Simulation summary

Q: What does one-shot HSE06 on r²SCAN+rVV10 orbitals and geometries give for a free-standing (100) film of 6 cation layers cut from antipolar orthorhombic (Pbca) HfO2 (indexed on a 10.0 × 5.2 × 5.0 Å cell, with 1 × (O added as a peroxide) on each face per 26 Å² cell) (remark: not checked against measurements; the k-mesh can miss a band edge)?
A: The electron affinity from the bulk CBM, averaged over both surfaces is 2.52 eV.